When Sc4SbP2S [Cmmm] is calculated with HSE06, the bulk modulus K is 95 GPa.
When the ScAgGa (11-20) surface [P63/mmc] (film 8.9 angstroms in thickness) is calculated with r2SCAN+rVV10, the calculated Eg is 0.0 eV.
When a neutral H interstitial in Mg5Zn [P4/mmm] (54-atom cell, Zn-rich) is calculated with MACE-MPA-0 (machine-learned potential), the formation enthalpy is 0.0 eV.
When CuZn2Al [I4/mmm] is calculated with PET-OMAD-S (machine-learned potential), the bulk modulus K is 114 GPa.
When ScHf2NbO8 [C2] is calculated with r2SCAN+rVV10, the calculated widest band gap in the vicinity of the Fermi level is 3.767 eV and the calculated energy separation between the highest filled and lowest empty states is 3.767 eV.
We ran PBEsol on the TaSnSe2 (11-20) surface [P-6m2] (film 6.8 angstroms in thickness) and found that its near-Fermi-level density of states (DOS, window half-width ≈ 0.2 eV) is 0.284 states/eV per atom.
We ran HSE06 on CuPSe [Pnma] (remark: doubtful: it includes the strain energy of another functional's geometry) and found that its E_form is -0.2 eV atom⁻¹.
We ran PBEsol on the (100) surface of Cd4SnSe5 [I4/mmm] (8.1 Å film) and found that its ionisation energy is 5.2 eV.
We ran HSE06 on the MgPd6Zn5 (010) surface [Cmmm] (film 12.3 angstroms in thickness) and found that its calculated Eg is 0.0 eV.
We ran r²SCAN on L12 PdCu3 [Pm-3m] and found that its near-Fermi-level density of states (DOS, window half-width ≈ 0.4 eV) is 0.353 states/eV per atom.
We ran PBEsol on neutral S on the Mg site in Mg2CrCo3S8 [R-3m] (28 atoms per supercell) (remark: not the ground state; doubtful: the moment doesn't fit the electron count, so bands are partly filled on this k-mesh) and found that its M_tot per cell is 6.159 μ_B and its maximum local spin moment is 2.620 μ_B.
We ran r²SCAN on PtBrCl2 [C2/c] and found that its average bond length from Cl to its 2 closest atoms is 2.485 angstrom.
When Al-site Ge in AgAuAl2O4 [P-6m2] (sublattice concentration 1/8) is calculated with HSE06, the calculated widest band gap in the vicinity of the Fermi level is 0.530 eV and the calculated energy separation between the highest filled and lowest empty states is 0.000 eV.
We ran r2SCAN+SOC on the Sc5PtAu4 (101) surface [P4/mmm] (film 6.6 angstroms in thickness) and found that its vacuum work function is 3.5 eV.
We ran PBEsol+DMFT on the Zr3Mn2Au (110) surface [P4/mmm] (film 4.5 angstroms in thickness) and found that its maximum PM-phase persistent d-shell moment is 0.288 μ_B, its highest instantaneous on-site magnetic moment of the d electrons is 1.963 μ_B and its quasiparticle mass enhancement is 1.151.
When Ge-site Si (8-fold site) in Ca5Ge3O [Fmmm] (sublattice concentration 1/12) is calculated with HSE06, the near-Fermi-level density of states (DOS, window half-width ≈ 0.4 eV) is 0.428 states/eV per atom.
We ran HSE06 on Ta [Im-3m] and found that its near-Fermi-level density of states (DOS, window half-width ≈ 0.2 eV) is 1.059 states/eV per atom and its average Fermi velocity is 7.140 10⁵ m/s.
We ran optB88-vdW on Ti5Se8 [C2/m] and found that its near-Fermi-level density of states (DOS, window half-width ≈ 0.4 eV) is 0.717 states/eV per atom.
When Ga-site Hg in Ni3Zn3Ga [R-3m] (sublattice concentration 1/4) is calculated with PBEsol, the near-Fermi-level density of states (DOS, window half-width ≈ 0.4 eV) is 0.442 states/eV per atom.
We ran PBEsol+SOC on the UIr2Si2 (100) surface [P4/nmm] (film 6.1 angstroms in thickness) (remark: not the ground state) and found that its vacuum work function is 4.4 eV.
We ran LDA on TiVS2 [P-31m] (remark: doubtful: it includes the strain energy of another functional's geometry) and found that its alloy formation enthalpy from the P63/mmc parent compounds TiS and VS is 11.45 meV per atom.
We ran HSE06 on the (010) surface of YInSe3 [P21/m] (8.3 Å film) and found that its calculated Eg is 2.5 eV.
We ran r2SCAN+rVV10 on Mo substituting for Mg in orthorhombic MgSiN2 [Pna21] (1 in 8) and found that its M_tot per cell is 2 μ_B and its maximum local spin moment is 1.129 μ_B.
When the Mg3Y3Cu2Ga (10-10) surface [P-62m] (film 6.4 angstroms in thickness) is calculated with r²SCAN, the vacuum work function is 3.1 eV.
We ran HSE06 on the (001) surface of CoCu2 [P2/m] (6.2 Å film) (remark: doubtful: it includes the strain energy of another functional's geometry) and found that its specific surface energy is 1.5 J m-2.
We ran PBEsol on Ta2Ru5Co [P4/mmm] and found that its volume is 14 Å^3/atom.
We ran r2SCAN+rVV10 on Au-site Hg in La3AuGa3Ge2 [P31m] (sublattice concentration 1/6) and found that its ΔE_sub is 0.9 eV.
When a (10-10) slab of Nb2IrAl3 (about 9 Å thick, orientation given in the ordered crystal's axes, with copper in place of the outermost aluminum) is calculated with PBEsol, the near-Fermi-level density of states (DOS, window half-width ≈ 0.2 eV) is 0.481 states/eV per atom.
When the Bi5Se8 (001) surface [F-43m] (film 11.9 angstroms in thickness) is calculated with r²SCAN, the average nearest-neighbor distance is 2.736 angstrom, the separation of the film's two opposite outermost atomic planes is 9.210 angstrom and the closest atom–atom distance is 2.703 angstrom.
We ran WC on Si-site Sb in zirconium silicate [I41/amd] (sublattice concentration 1/6) (remark: doubtful: it includes the strain energy of another functional's geometry) and found that its ΔE_sub is 8.5 eV.
When the TaNb2Al9 (100) surface [C2/m] (film 8.5 angstroms in thickness) is calculated with r²SCAN, the specific surface energy is 2.4 J m-2.
We ran r2SCAN+SOC on Cd substituting for In in BaAu2InBi [I-4m2] (1 in 5) and found that its ΔE_sub is 0.2 eV.